DFT results

| Compound | Space group | System | Functional | Remark | Electron affinity [eV] |
|---|---|---|---|---|---|
| CsClF6 | R-3m | (11-20) surface, 14.3 Å film | DFT-r2SCAN | - | 4.82 |
| Cs2IrClBr5(100) slab | I4mm, no. 107 | t_film = 14.7 Å | r2SCAN+D3(BJ)-ATM | - | 6.04 |
| β-strontium cyanamide(11-20) slab | R-3m, no. 166 | t_film = 5.9 Å | DFT-HSE06 | - | 1.29 |
| BaSn2O3(110) slab | C2/c, no. 15 | t_film = 10.0 Å | DFT-PBEsol | - | 3.44 |
| AcHO2 | P21/m | (100) surface, 13.0 Å film | DFT (LDA) | - | 1.88 |
| Li2CaBr4(110) slab | C2/m, no. 12 | t_film = 8.1 Å | DFT (LDA) | - | 2.93 |
| α-copper(I) tetrabromoaluminate(101) slab | P-42c, no. 112 | t_film = 15.0 Å | DFT-PBEsol | - | 3.32 |
| Ge2SeTe | - | sheet | DFT (LDA) | doubtful | 3.73 |